{"compound": "tin(IV) oxide", "space_group": "P42/nmc", "method": "PBEsol+SOC", "remark": "doubtful", "hole conductivity effective mass (directional harmonic mean) [m0]": 1.070}
{"compound": "Bi2Te2Se", "system": "sheet, +1% biaxial strain in its plane", "method": "PBE", "me* [m0]": 0.10}
{"compound": "NaBaCePO6", "space_group": "F-43m", "method": "PBEsol", "formation energy per atom [eV per atom]": -2.58}
{"compound": "SnSi2C3", "space_group": "P63mc", "method": "r2SCAN", "elastic constant C13 [GPa]": 58.07, "elastic constant C33 [GPa]": 479.9, "elastic constant C44 [GPa]": 117.5, "Poisson's ratio (Hill)": 0.195, "Vickers hardness HV from an empirical formula [GPa]": 21.71, "speed of sound (longitudinal, polycrystalline) [km/s]": 8.890}